First-principles data

laurite (RuS2)
functional: r²SCAN
frequency of the highest polar LO mode: 405 cm⁻¹